{"formula": "quartz (SiO₂)", "sg": "P3₂21, trigonal", "case": "phosphorus–vacancy defect pair (PSi–VO), charge -1, C1 symmetry, local vibrational mode: the 2nd highest of 2, mostly of atoms other than the defect's P, in a phonon gap", "xc": "RPBE at r2SCAN's lattice", "remark": "its lab check passed, but had no case like this; may lie within the host's longitudinal optical band", "harmonic wavenumber [cm-1]": 870}
{"formula": "(2×1) Si(001) with H termination everywhere else", "case": "gain peak (mostly the antisymmetric deformation of CH3 bonded to Si) in the infrared difference spectrum (after less before, reacting groups only, field normal to the surface, 20 cm-1 line width) of the step SiH3CH3(g) → SiH2CH3* + H* (at the two atoms of one dimer (bare Ge and bare Ge)), 2.4 nm² supercell", "xc": "r2SCAN+rVV10", "remark": "the product may have lower forms", "harmonic wavenumber [cm-1]": 1437}